ordered CoGe₀.₅Si₀.₅(100) surface [#4], 18.1 Å thick film | PBE | E_surf 1.45 J m⁻²
Y3Ag2 [P4/mbm], (100) surface, 12.5 Å film | RPBE (remark: doubtful: it includes the strain energy of another functional's geometry) | E_surf 0.84 J m⁻²
wurtzite aluminum nitride(10-10) surface, 10.8 Å thick film | PBE+D4 (remark: doubtful: it includes the strain energy of another functional's geometry) | E_surf 2.53 J m⁻²
B33 ZrNi(010) surface, 14.8 Å thick film | PBEsol | E_surf 1.75 J m⁻²
iron diantimonide(001) surface [#58], 6.2 Å thick film | PBEsol (remark: doubtful) | E_surf 1.29 J m⁻²
B₂AsSb(11-20) surface [#160], 7.1 Å thick film | LDA (remark: doubtful: it includes the strain energy of another functional's geometry) | E_surf 1.50 J m⁻²
tin dioxide(0001) surface [#154], 8.3 Å thick film | PBE (remark: doubtful: it includes the strain energy of another functional's geometry) | E_surf 0.58 J m⁻²
WGeSi(110) surface [#107], 9.2 Å thick film | PBEsol | E_surf 2.21 J m⁻²
cubic strontium fluoride(111) surface, 13.3 Å thick film | PBE (remark: doubtful: it includes the strain energy of another functional's geometry) | E_surf 0.30 J m⁻² [experiment: surface energy = 0.43 J/m² (single crystal, (111) face, cleavage)]
bcc Fe [Im-3m], (001) surface, 7.0 Å film | PBE (remark: doubtful: it includes the strain energy of another functional's geometry) | E_surf 2.61 J m⁻² [experiment: Fe (Im-3m): mean surface energy = 1.95 J/m² (in ultra high vacuum or helium)]
ordered Hf₀.₅Ti₀.₅O₂(100) surface [#5], 4.8 Å thick film | PBEsol | E_surf 0.84 J m⁻²
HfMoSi [Pnma], (010) surface, 3.5 Å film | PBEsol | E_surf 2.65 J m⁻²
Zr₃CN₂(001) surface [#71], 14.6 Å thick film | PET-OMat-S (machine-learned potential) | E_surf 2.08 J m⁻²
diaspore (HAlO₂) [#62], (010) surface, 4.3 Å thick film | r²SCAN (remark: doubtful: it includes the strain energy of another functional's geometry) | E_surf 1.82 J m⁻² [experiment: HAlO2 (boehmite, Cmcm): mean surface energy = 0.5 J/m² (surface enthalpy)]
ordered PtGe₀.₅Si₀.₅(100) surface [#31], 7.3 Å thick film | PBE (remark: doubtful: it includes the strain energy of another functional's geometry) | E_surf 1.24 J m⁻²
Pb₄SnSe₅(100) surface [#139], 4.3 Å thick film | LDA | E_surf 0.35 J m⁻²
h-magnesium oxide(11-20) surface, 8.8 Å thick film | PET-OMAD-S (machine-learned potential) | E_surf 1.27 J m⁻² [experiment: MgO (phase not stated): surface energy = 1.2 J/m² (single crystal, effective cleavage initiation energy, approximate mean, precracked and tested at 77 K, double-cantilever beam cleavage)]
NbFeZn2 [P4/mmm], (110) surface, 5.8 Å film | MACE-MPA-0 (machine-learned potential) | E_surf 1.54 J m⁻²
calcium stannate(0001) surface [#148], 15.2 Å thick film | rigid-ion Morse (force field) | E_surf 1.00 J m⁻²
GeSiCSn [R3m], (11-20) surface, 3.7 Å film | PET-OMAD-S (machine-learned potential) | E_surf 1.01 J m⁻²
wurtzite cadmium sulfide(10-10) surface, 7.2 Å thick film | PET-OMAD-S+D3(BJ) (machine-learned potential) | E_surf 0.59 J m⁻²
fcc nickel(110) surface, 11.0 Å thick film | LDA (remark: doubtful: it includes the strain energy of another functional's geometry) | E_surf 3.41 J m⁻² [experiment: Ni (Fm-3m): mean surface energy = 2.3 J/m²]
polar orthorhombic zirconia(100) surface, 5.3 Å thick film | LDA (remark: doubtful: it includes the strain energy of another functional's geometry) | E_surf 1.62 J m⁻² [experiment: ZrO2 (phase not stated): mean surface energy = 0.6 J/m²]
yttrium oxyselenide(11-20) surface [#164], 7.7 Å thick film | PBE | E_surf 0.97 J m⁻²